Computed values

We ran optB88-vdW//rev-vdW-DF2 on the elementary step CH2NH* + * → CHNH* + H* on Co(0001) (remark: not checked against measurements) and found that its reaction energy (each species adsorbed separately) is -0.26 eV.